amorphous In-Zn oxide (In:Zn = 2:1), In atom (bonded to 6 O; 3.60 Å from the defect) at an O vacancy (charge 0; the missing O was bonded to 2 In and 1 Zn; nearest metals In at 1.5 Å, In at 1.9 Å, Zn at 2.1 Å, Zn at 3.6 Å and In at 3.6 Å)
functional: r2SCAN meta-GGA
remark: such values missed their lab check, which had only other elements; a learned potential made the glass; includes a lasting rearrangement of the glass
¹¹⁵In C_Q: 171 MHz
quadrupole asymmetry parameter η: 0.39

In-Ga-Zn oxide (amorphous, 3:2:1 metal atomic ratio), In atom (bonded to 6 O at 2.12 to 2.40 Å), defect-free, quenched sample 3
functional: LAK on r2SCAN geometries
remark: such values missed their lab check, which had only other elements; a learned potential made the glass
¹¹⁵In C_Q: 158 MHz

amorphous In-Zn-O with In:Zn = 5:1, In atom (bonded to 5 O at 2.05 to 2.38 Å), defect-free, quenched sample 7
functional: LAK on r2SCAN geometries
remark: such values missed their lab check, which had only other elements; a learned potential made the glass
¹¹⁵In C_Q: -206 MHz

amorphous In-Ga-O with In:Ga = 2:1, In atom (bonded to 5 O at 2.08 to 2.38 Å), defect-free, quenched sample 5
functional: r2SCAN with semicore states
remark: such values missed their lab check, which had only other elements; a learned potential made the glass
¹¹⁵In C_Q: 254 MHz

In2O3 (amorphous), In atom (bonded to 6 O at 2.06 to 2.30 Å), defect-free, quenched sample 6
functional: LAK on r2SCAN geometries
remark: such values missed their lab check, which had only other elements; a learned potential made the glass
¹¹⁵In C_Q: 145 MHz

amorphous In-Ga-Zn oxide (In:Ga:Zn = 4:1:1), In atom (bonded to 5 O and 1 H; to 6 O without the defect; 1.80 Å from the defect) at interstitial H (charge -1; as H on metal; nearest metals Zn at 1.7 Å, In at 1.8 Å, Ga at 2.8 Å, In at 3.3 Å and In at 3.4 Å)
functional: LAK on r2SCAN geometries
remark: such values missed their lab check, which had only other elements; a learned potential made the glass; usually not the lowest form at this charge
¹¹⁵In C_Q: -298 MHz

In-Ga-Zn oxide (amorphous, 2:3:1 metal atomic ratio), In atom (bonded to 6 O at 2.11 to 2.40 Å), defect-free, quenched sample 8
functional: LAK on r2SCAN geometries
remark: such values missed their lab check, which had only other elements; a learned potential made the glass
¹¹⁵In C_Q: 238 MHz

In-Ga-Zn oxide (amorphous, 10:1:1 metal atomic ratio), In atom (bonded to 5 O at 2.05 to 2.26 Å), defect-free, quenched sample 7
functional: LAK on r2SCAN geometries
remark: such values missed their lab check, which had only other elements; a learned potential made the glass
¹¹⁵In C_Q: 280 MHz

amorphous In-Ga oxide (In:Ga = 3:1), In atom (bonded to 5 O at 2.03 to 2.23 Å), defect-free, quenched sample 5
functional: LAK on r2SCAN geometries
remark: such values missed their lab check, which had only other elements; a learned potential made the glass; the sign means little, as η is near 1
¹¹⁵In C_Q: -249 MHz